r²SCAN gives the Mössbauer hyperfine parameters of 197Au in AuLaO3 in Pbcm, orthorhombic a Mössbauer quadrupole splitting of gold of 2.12 mm/s, an EFG V_zz (Au) of 20.0 ×10²¹ V/m² and an asymmetry parameter of the electric field gradient at Au of 0.04.
r²SCAN gives the Mössbauer hyperfine parameters of 193Ir in ZnIr2Mg in C2/m, monoclinic a Mössbauer quadrupole splitting of iridium of 0.85 mm/s, an EFG V_zz (Ir) of 5.52 ×10²¹ V/m² and an asymmetry parameter of the electric field gradient at Ir of 0.13.
r²SCAN predicts that the Mössbauer hyperfine parameters of 193Ir in Zn2IrLa8 in C2/m, monoclinic has a Mössbauer quadrupole splitting of iridium of 0.77 mm/s, an EFG V_zz (Ir) of 4.36 ×10²¹ V/m² and an asymmetry parameter of the electric field gradient at Ir of 0.95.
r²SCAN gives the Mössbauer hyperfine parameters of 193Ir in IrCr in Pnma, orthorhombic a Mössbauer quadrupole splitting of iridium of 0.80 mm/s, an EFG V_zz (Ir) of 4.93 ×10²¹ V/m² and an asymmetry parameter of the electric field gradient at Ir of 0.58.
r²SCAN gives the Mössbauer hyperfine parameters of 197Au in NbAuS2 in P6_3/mmc, hexagonal a Mössbauer quadrupole splitting of gold of -4.31 mm/s, an EFG V_zz (Au) of -40.7 ×10²¹ V/m² and an asymmetry parameter of the electric field gradient at Au of 0.00.
r²SCAN gives the Mössbauer hyperfine parameters of 193Ir in Ir2NiFe3 in Cmmm, orthorhombic a Mössbauer quadrupole splitting of iridium of 1.18 mm/s, an EFG V_zz (Ir) of 7.62 ×10²¹ V/m² and an asymmetry parameter of the electric field gradient at Ir of 0.09.
r²SCAN predicts that the 193Ir Mössbauer spectrum of Hf2MnIr in P4/mmm has a Mössbauer quadrupole splitting of iridium of 3.83 mm/s, an EFG V_zz (Ir) of 24.8 ×10²¹ V/m² and an asymmetry parameter of the electric field gradient at Ir of 0.00.
r²SCAN predicts that the Mössbauer hyperfine parameters of 193Ir in IrCo3 in Pmmn, orthorhombic has a Mössbauer quadrupole splitting of iridium of 0.13 mm/s, an EFG V_zz (Ir) of 0.74 ×10²¹ V/m² and an asymmetry parameter of the electric field gradient at Ir of 0.90.
r²SCAN predicts that the Mössbauer hyperfine parameters of 193Ir in Al10Ir2La in Cmcm, orthorhombic has a Mössbauer quadrupole splitting of iridium of 0.83 mm/s, an EFG V_zz (Ir) of 5.19 ×10²¹ V/m² and an asymmetry parameter of the electric field gradient at Ir of 0.50.
r²SCAN gives the 197Au Mössbauer spectrum of K2AgAuO4 in Amm2 a Mössbauer quadrupole splitting of gold of -1.39 mm/s, an EFG V_zz (Au) of -11.9 ×10²¹ V/m² and an asymmetry parameter of the electric field gradient at Au of 0.79.
r²SCAN predicts that the Mössbauer hyperfine parameters of 197Au in Au2Mg3 in I4/mmm, tetragonal has a Mössbauer quadrupole splitting of gold of -0.63 mm/s, an EFG V_zz (Au) of -5.96 ×10²¹ V/m² and an asymmetry parameter of the electric field gradient at Au of 0.00.
r²SCAN gives the Mössbauer hyperfine parameters of 193Ir in GaAuIrLa2 in P2_1/m, monoclinic a Mössbauer quadrupole splitting of iridium of -5.39 mm/s, an EFG V_zz (Ir) of -30.7 ×10²¹ V/m² and an asymmetry parameter of the electric field gradient at Ir of 0.95.
r²SCAN predicts that the Mössbauer hyperfine parameters of 197Au in Au4Sc3Ge2Si2 in Immm, orthorhombic has a Mössbauer quadrupole splitting of gold of -0.90 mm/s, an EFG V_zz (Au) of -8.40 ×10²¹ V/m² and an asymmetry parameter of the electric field gradient at Au of 0.29.
r²SCAN gives the Mössbauer hyperfine parameters of 193Ir in GaVIr2 in P4/mmm, tetragonal a Mössbauer quadrupole splitting of iridium of 2.34 mm/s, an EFG V_zz (Ir) of 15.2 ×10²¹ V/m² and an asymmetry parameter of the electric field gradient at Ir of 0.02.
r²SCAN predicts that the Mössbauer hyperfine parameters of 197Au in Au2Nb4Ta5 in P-1, triclinic has a Mössbauer quadrupole splitting of gold of 0.87 mm/s, an EFG V_zz (Au) of 7.98 ×10²¹ V/m² and an asymmetry parameter of the electric field gradient at Au of 0.37.
r²SCAN gives the Mössbauer hyperfine parameters of 193Ir in Ir2RhHf4 in R-3m, rhombohedral a Mössbauer quadrupole splitting of iridium of 0.51 mm/s, an EFG V_zz (Ir) of 3.32 ×10²¹ V/m² and an asymmetry parameter of the electric field gradient at Ir of 0.00.
r²SCAN gives the Mössbauer hyperfine parameters of 193Ir in IrRhAs6 in C2/m, monoclinic a Mössbauer quadrupole splitting of iridium of -0.37 mm/s, an EFG V_zz (Ir) of -2.38 ×10²¹ V/m² and an asymmetry parameter of the electric field gradient at Ir of 0.14.
r2SCAN+rVV10 predicts that the Mössbauer hyperfine parameters of 197Au in Nb2AuTe4 in C2/m, monoclinic has a Mössbauer quadrupole splitting of gold of -1.28 mm/s, an EFG V_zz (Au) of -11.5 ×10²¹ V/m² and an asymmetry parameter of the electric field gradient at Au of 0.55.
r²SCAN gives the Mössbauer hyperfine parameters of 197Au in AlGaAuNb in Pmmm, orthorhombic a Mössbauer quadrupole splitting of gold of 3.06 mm/s, an EFG V_zz (Au) of 28.3 ×10²¹ V/m² and an asymmetry parameter of the electric field gradient at Au of 0.34.
r²SCAN gives the Mössbauer hyperfine parameters of 197Au in CuAu2Si in Imm2, orthorhombic a Mössbauer quadrupole splitting of gold of -2.03 mm/s, an EFG V_zz (Au) of -19.0 ×10²¹ V/m² and an asymmetry parameter of the electric field gradient at Au of 0.21.
r²SCAN gives the Mössbauer hyperfine parameters of 193Ir in Sn3InIr in Pmma, orthorhombic a Mössbauer quadrupole splitting of iridium of 1.02 mm/s, an EFG V_zz (Ir) of 6.09 ×10²¹ V/m² and an asymmetry parameter of the electric field gradient at Ir of 0.71.
r²SCAN predicts that the Mössbauer hyperfine parameters of 193Ir in AlIrCa in Pbcm, orthorhombic has a Mössbauer quadrupole splitting of iridium of 2.63 mm/s, an EFG V_zz (Ir) of 16.6 ×10²¹ V/m² and an asymmetry parameter of the electric field gradient at Ir of 0.40.
r²SCAN gives the Mössbauer hyperfine parameters of 197Au in Ga2AuNi3 in P4/mmm, tetragonal a Mössbauer quadrupole splitting of gold of 0.19 mm/s, an EFG V_zz (Au) of 1.79 ×10²¹ V/m² and an asymmetry parameter of the electric field gradient at Au of 0.00.
r²SCAN gives the Mössbauer hyperfine parameters of 197Au in AuAg2Sb in P4/mmm, tetragonal a Mössbauer quadrupole splitting of gold of -0.14 mm/s, an EFG V_zz (Au) of -1.28 ×10²¹ V/m² and an asymmetry parameter of the electric field gradient at Au of 0.00.